Calculated properties

beryllium silicon nitride in Pmc2_1, orthorhombic was studied in r2SCAN+rVV10, where its theoretical density equals 3.27 g/cc, its ΔE vs. competing phases equals -146 meV atom⁻¹ and its E_coh per atom equals 6.03 eV per atom. Measurements on BeSiN2 (wurtzite, P63mc) find a density of 3.24 g/cm³ (calculated from lattice parameters, X-ray).
PtMgLa in P-62m, hexagonal was studied in r2SCAN, from the optical spectrum, where its Drude plasma energy ħω_p equals 3.30 eV.